compound  space group  case  functional  remark  result
monoclinic Pd3Se4  No. 12  -  PBEsol  -  electronic density of states near the Fermi level (within about 0.2 eV) 0.443 states/eV per atom; polycrystalline shear modulus in the Voigt-Reuss-Hill approximation 26.19 GPa; isotropic Young's modulus in the Voigt–Reuss–Hill (VRH) scheme 71.91 GPa; Poisson's ratio from the Hill-averaged bulk and shear moduli 0.373; polycrystalline P-wave velocity 4.027 km s⁻¹; vt (polycrystal) 1.813 km s⁻¹
(11-20)-oriented trigonal Sn4CuAuPd2 surface  No. 164  10.3 Å slab  PBEsol  -  electronic density of states near the Fermi level (within about 0.2 eV) 0.477 states/eV per atom
CuSr2Ba  -  (11-20) film, thickness: approx. 9 Å, indexing: ordered cell  rev-vdW-DF2  -  electronic density of states near the Fermi level (within about 0.2 eV) 1.199 states/eV per atom
(100)-oriented tetragonal Sn2AgMgSr surface  No. 119  13.8 Å slab  HSE06  -  electronic density of states near the Fermi level (within about 0.2 eV) 0.200 states/eV per atom
Nb2VSi2  P4/mbm  (100) surface, 13.0 Å film  PBEsol  -  electronic density of states near the Fermi level (within about 0.2 eV) 0.733 states/eV per atom
In3Pd2  -  (100) film, about 11 Å thick, with thallium in place of the outermost indium  PBEsol  -  electronic density of states near the Fermi level (within about 0.2 eV) 0.372 states/eV per atom
(110)-oriented cubic ZnNiHfMg surface  No. 216  11.1 Å slab  HSE06  -  electronic density of states near the Fermi level (within about 0.2 eV) 0.363 states/eV per atom
AuAl  Pnma  (100) surface, 12.4 Å film  v2-sregTM  doubtful  electronic density of states near the Fermi level (within about 0.2 eV) 0.367 states/eV per atom
(110)-oriented tetragonal TiTe4 surface  No. 124  18.2 Å slab  LDA  -  electronic density of states near the Fermi level (within about 0.2 eV) 0.366 states/eV per atom
(001)-oriented monoclinic Ni6PdFe2 surface  No. 12  14.3 Å slab  PBEsol  -  electronic density of states near the Fermi level (within about 0.2 eV) 1.239 states/eV per atom; spin polarisation near the Fermi level -72.50 %; largest atomic spin magnetic moment 2.862 Bohr magnetons
(010)-oriented orthorhombic Ni5Ir surface  No. 38  5.1 Å slab  r²SCAN  -  electronic density of states near the Fermi level (within about 0.2 eV) 0.956 states/eV per atom; spin polarisation near the Fermi level -67.50 %; largest atomic spin magnetic moment 1.152 Bohr magnetons
(10-10)-oriented hexagonal GaRuHf surface  No. 189  18.2 Å slab  r²SCAN  -  electronic density of states near the Fermi level (within about 0.2 eV) 0.457 states/eV per atom
LaBr2  R3m  -  vdW-DF-C09  -  electronic density of states near the Fermi level (within about 0.2 eV) 1.414 states/eV per atom; mean magnitude of the group velocity on the Fermi surface 1.201 10⁵ m/s
InPdMg3  -  (001) film, thickness: approx. 9 Å, indexing: ordered cell  HSE06  doubtful  electronic density of states near the Fermi level (within about 0.2 eV) 0.380 states/eV per atom
(10-10)-oriented hexagonal Pb3ZnCa5 surface  No. 193  8.1 Å slab  vdW-DF3-opt1  -  electronic density of states near the Fermi level (within about 0.2 eV) 1.007 states/eV per atom
YSi2  -  (10-11) film, about 8 Å thick, with tin in place of the outermost silicon  r²SCAN  -  electronic density of states near the Fermi level (within about 0.2 eV) 0.466 states/eV per atom